{"compound": "WTiBaO₆", "space_group": "No. 149", "method": "MS1", "volume per atom [Å³ per atom]": 15.1}